A Cl atom (bonded to 3 Ni of the surface) of reacted MoO2Cl2 (split into ClMoO2 (on Ni) and Cl (on Ni)) on clean Ni(111) surface (coverage 1.20 per nm²) was studied in r2SCAN+rVV10 (remark: other products may be lower), where its distance from Cl to the nearest surface Ni atom equals 2.28 Å, its longest adsorbate–surface Cl–Ni bond equals 2.31 Å and its vertical distance above the highest heavy atom of the adsorbate-free surface equals 1.8 Å.